Formula  System  Functional  Remark  Displacement of Br along the outward surface normal after 16.3 fs [Å]  Displacement of Br along the outward surface normal after 32.8 fs [Å]  Displacement of Br along the outward surface normal after 50.8 fs [Å]  Displacement of Br along the outward surface normal after 73.3 fs [Å]  Displacement of Br along the outward surface normal after 97.3 fs [Å]  Displacement of Br along the outward surface normal after 124.3 fs [Å]
HBr-dosed clean amorphous InGaZnO4, 3.4 HBr/nm²  recoil ejection of Br from the surface, 1.16 nm² slab at 0 K, outermost Br with 1 bond to substrate In, launched at 4.614 eV along the outward normal, single run  r2SCAN molecular dynamics  the fragment may still share charge with the slab where its flight was stopped; a learned potential made the glass  0.53  1.03  1.51  2.03  2.52  3.00